Q: What does HSE06 give for a (010)-oriented surface of Au<sub>3</sub>Ca<sub>2</sub>Y in Cmmm, #65 (22.8 Å film) (remark: doubtful: it includes the strain energy of another functional's geometry)?
A: The surface energy is 0.63 J/m².